## Pb5S4Se (C2/m), (100) surface, 12.3 Å film
PW91 results
remark: doubtful: it includes the strain energy of another functional's geometry
surface energy: 0.39 J/m2

## HAlO2 (Pa-3), (001) surface, 4.8 Å film
PBE results
remark: doubtful: it includes the strain energy of another functional's geometry
surface energy: 0.30 J/m2
measured: HAlO2 (boehmite, Cmcm): mean surface energy = 0.5 J/m²

## (110)-oriented LaSO surface (Cmce), 5.4 Å thin film
BLYP+D3(BJ) results
remark: doubtful: it includes the strain energy of another functional's geometry
surface energy: 1.47 J/m2

## (11-20)-oriented ZnGdSi surface (P-6m2), 10.2 Å thin film
PBEsol results
surface energy: 1.62 J/m2

## (110)-oriented L10 CuNi surface, 13.8 Å thin film
r2SCAN results
surface energy: 2.21 J/m2

## BiSb (R3m), (11-20) surface, 4.4 Å film
PBE+D3(BJ) results
remark: doubtful: it includes the strain energy of another functional's geometry
surface energy: 0.46 J/m2

## Co2PtSi6 (P-3m1), (10-10) surface, 9.9 Å film
PBEsol results
surface energy: 1.86 J/m2

## (100)-oriented Ni3Ta surface (Pmmn), 8.5 Å thin film
LDA results
remark: doubtful: it includes the strain energy of another functional's geometry
surface energy: 2.70 J/m2

## (010)-oriented SnGe2Te3 surface (Cm), 8.6 Å thin film
TPSS results
remark: doubtful: it includes the strain energy of another functional's geometry
surface energy: 0.22 J/m2

## Pt3Au (Pm-3m), (111) surface, 6.9 Å film
EAM (force field) results
surface energy: 1.68 J/m2

## (010)-oriented Si2GeC surface (Cm), 3.4 Å thin film
PBEsol results
surface energy: 0.67 J/m2

## (100)-oriented monoclinic GaInO3 surface, 19.4 Å thin film
PBE results
surface energy: 0.40 J/m2

## (100)-oriented Ga5NP3As surface (Imm2), 5.6 Å thin film
r2SCAN+D4 results
surface energy: 1.07 J/m2

## BiSi2NbO8 (I-4m2), (100) surface, 6.9 Å film
PBE results
surface energy: 0.41 J/m2

## α-B (R-3m), (0001) surface, 4.2 Å film
PBEsol results
surface energy: 3.59 J/m2

## (010)-oriented TiHfN2 surface (C2/m), 9.3 Å thin film
PET-OMAD-S (machine-learned potential) results
surface energy: 2.80 J/m2

## (010)-oriented Pt2GeSi surface (Pmc2_1), 12.0 Å thin film
PBEsol results
surface energy: 1.96 J/m2

## Zr3CN2 (Immm), (010) surface, 4.6 Å film
PBE results
remark: doubtful: it includes the strain energy of another functional's geometry
surface energy: 1.50 J/m2

## (11-20)-oriented wurtzite indium monoantimonide surface, 4.6 Å thin film
r2SCAN results
surface energy: 0.35 J/m2

## (101)-oriented bismuth oxyselenide surface (I4/mmm), 7.4 Å thin film
r2SCAN results
remark: doubtful: it includes the strain energy of another functional's geometry
surface energy: 0.43 J/m2

## (100)-oriented Hf4CN2 surface (I4/mmm), 8.9 Å thin film
PET-OMat-S (machine-learned potential) results
surface energy: 1.56 J/m2

## BaAsBr (Cc), (010) surface, 4.9 Å film
PBEsol results
remark: doubtful: the cells may differ in a second way, such as a distortion that only some of them made, so their differences needn't come from the stated change
surface energy: -0.13 J/m2

## (100)-oriented magnesium metasilicate surface (C2/m), 10.4 Å thin film
rigid-ion Morse (force field) results
surface energy: 1.23 J/m2

## (0001)-oriented ilmenite-type lithium metaniobate surface (R-3), 9.5 Å thin film
PBEsol results
surface energy: 0.28 J/m2

## (11-20)-oriented MoSiC2 surface (P3m1), 9.4 Å thin film
PET-MAD-S 1.6 (machine-learned potential) results
surface energy: 1.95 J/m2

## (11-20)-oriented Sn2ZnNiMg2 surface (R3m), 6.5 Å thin film
LDA results
remark: doubtful: it includes the strain energy of another functional's geometry
surface energy: 1.17 J/m2

## (100)-oriented In2Sc3N5 surface (C2/m), 4.7 Å thin film
LDA results
remark: doubtful: it includes the strain energy of another functional's geometry
surface energy: 3.27 J/m2

## CdZnTe2 (R3m), (11-20) surface, 9.0 Å film
revPBE results
remark: doubtful: it includes the strain energy of another functional's geometry
surface energy: 0.19 J/m2

## C54 TiGe2 (Fddd), (010) surface, 8.5 Å film
SevenNet-0 (machine-learned potential) results
surface energy: 0.77 J/m2

## (111)-oriented L12 AuPd3 surface, 6.8 Å thin film
PBEsol results
surface energy: 1.54 J/m2

## ScGaN2 (Pmn21), (100) surface, 8.3 Å film
PET-OMAD-S+D3(BJ) (machine-learned potential) results
surface energy: 1.88 J/m2

## (110)-oriented HgMgS2 surface (P4/mmm), 10.9 Å thin film
LDA results
remark: doubtful: it includes the strain energy of another functional's geometry
surface energy: 0.56 J/m2